r2SCAN ΔSCF on r2SCAN+rVV10 geometries run on fluorinated monoclinic HfO2(001), with 7.6 bridging F per nm², Cl atom (bonded to Ti, and to Hf of the surface; one of 2 alike) of intact adsorbed TiCl4, coverage 0.95 per nm² (remark: not checked against measurements; one of several forms of this termination; the surface is metastable, as it has a lower form) finished: Cl 2p3/2 binding energy shift relative to Cl bonded to Ti in gas-phase TiCl4 = -1.44 eV, initial-state term of ΔE_B(Cl 2p3/2) relative to Cl attached to Ti in TiCl4 gas = -0.33 eV, Cl 2p3/2 BE shift due to final-state effects, referenced to Cl bound to Ti in TiCl4 vapor = -1.11 eV